AuCu8(100) slab [I4/mmm], 11.6 Å film
functional: r2SCAN+SOC
density of states within about 0.2 eV of the Fermi level: 0.278 states/eV per atom

AsCrPd(001) slab [Pnma], 7.5 Å film
functional: HSE
density of states within about 0.2 eV of the Fermi level: 0.398 states/eV per atom
spin polarisation near the Fermi level: 26.81 %